DFT results

When Al$_{2}$Pt$_{3}$Sc (P6$_{3}$/mmc) is calculated with r2SCAN, the stiffness matrix element C$_{11}$ is 303 GPa, the stiffness matrix element C$_{12}$ is 135 GPa, the stiffness matrix element C$_{13}$ is 107 GPa, the stiffness matrix element C$_{33}$ is 253 GPa and the stiffness matrix element C$_{44}$ is 72.4 GPa.
When YHfAg4 (P4/mmm) is calculated with r2SCAN, the stiffness matrix element C$_{11}$ is 124 GPa, the stiffness matrix element C$_{12}$ is 106 GPa, the stiffness matrix element C$_{13}$ is 78.2 GPa, the stiffness matrix element C$_{33}$ is 164 GPa, the stiffness matrix element C$_{44}$ is 49.1 GPa and the stiffness matrix element C$_{66}$ is 84.3 GPa.
We ran r2SCAN+rVV10 on orthorhombic SiS$_{2}$ and found that its stiffness matrix element C$_{11}$ is 14.5 GPa, its stiffness matrix element C$_{12}$ is 11.5 GPa, its stiffness matrix element C$_{13}$ is -1.3 GPa, its stiffness matrix element C$_{22}$ is 14.2 GPa, its stiffness matrix element C$_{23}$ is 5.1 GPa and its stiffness matrix element C$_{33}$ is 139 GPa.
When C10H11Cl2NO2 (Pc) is calculated with r2SCAN+rVV10, the stiffness matrix element C$_{46}$ is 1.0 GPa.
When Ta2NbAl (P4/mmm) is calculated with r2SCAN, the stiffness matrix element C$_{11}$ is 265 GPa, the stiffness matrix element C$_{12}$ is 136 GPa, the stiffness matrix element C$_{13}$ is 148 GPa, the stiffness matrix element C$_{33}$ is 235 GPa, the stiffness matrix element C$_{44}$ is 131 GPa and the stiffness matrix element C$_{66}$ is 46.7 GPa.
When B4CuO10Tm2 (P21/c, no. 14) is calculated with r2SCAN, the stiffness matrix element C$_{11}$ is 360 GPa, the stiffness matrix element C$_{12}$ is 118 GPa, the stiffness matrix element C$_{13}$ is 120 GPa, the stiffness matrix element C$_{22}$ is 353 GPa, the stiffness matrix element C$_{23}$ is 132 GPa and the stiffness matrix element C$_{33}$ is 448 GPa.
We ran r2SCAN+U on CsMnF$_{4}$·2H$_{2}$O (C2/c) and found that its stiffness matrix element C$_{44}$ is 7.8 GPa, its stiffness matrix element C$_{55}$ is 13.3 GPa, its stiffness matrix element C$_{66}$ is 10.7 GPa, its stiffness matrix element C$_{15}$ is 3.6 GPa, its stiffness matrix element C$_{25}$ is 4.0 GPa and its stiffness matrix element C$_{35}$ is 2.0 GPa.
When La7Mo7O30 (R-3) is calculated with r2SCAN+U, the stiffness matrix element C$_{15}$ is -6.4 GPa.
When Al$_{7}$Pd$_{4}$La$_{3}$ (C2/m) is calculated with r2SCAN, the stiffness matrix element C$_{44}$ is 51.5 GPa, the stiffness matrix element C$_{55}$ is 26.8 GPa, the stiffness matrix element C$_{66}$ is 30.2 GPa, the stiffness matrix element C$_{15}$ is -3.4 GPa, the stiffness matrix element C$_{25}$ is -6.1 GPa and the stiffness matrix element C$_{35}$ is 5.2 GPa.
We ran r2SCAN on Al$_{2}$Zn$_{2}$S$_{5}$ (P2$_{1}$) and found that its stiffness matrix element C$_{44}$ is 25.2 GPa, its stiffness matrix element C$_{55}$ is 27.7 GPa, its stiffness matrix element C$_{66}$ is 24.8 GPa, its stiffness matrix element C$_{15}$ is 0.1 GPa, its stiffness matrix element C$_{25}$ is 0.1 GPa and its stiffness matrix element C$_{35}$ is 0.0 GPa.
When GaFe$_{4}$Ta (F$\bar{4}$3m) is calculated with r2SCAN, the stiffness matrix element C$_{11}$ is 257 GPa, the stiffness matrix element C$_{12}$ is 110 GPa and the stiffness matrix element C$_{44}$ is 108 GPa.
We ran r2SCAN+rVV10 on Sn$_{4}$As$_{3}$Se (C2/m) and found that its stiffness matrix element C$_{46}$ is -5.8 GPa.